Calculated properties

NiSi(010) (clean surface, Pnma indexing, b = shortest axis), surface Ni atom (bonded to H and 4 Si, and to B of the adsorbate; 0.2 Å above the adsorbate-free surface's top heavy atom) beside reacted B2H6 (split into B2H5 (on Ni and Si) and H (on Si)), surface concentration Γ = 0.89 nm⁻² by r2SCAN ΔSCF on r2SCAN+rVV10 geometries (remark: its lab check passed, but had no case like this; the thin slab distorts; the surface is metastable, as it has a lower form; other products may be lower) => core-level Ni 2p3/2 binding-energy shift (relative to the substrate's own line) -0.66 eV, initial-state part of the Ni 2p3/2 shift (relative to the substrate's own line) -0.73 eV, final-state (screening) part of the Ni 2p3/2 shift (relative to the substrate's own line) 0.07 eV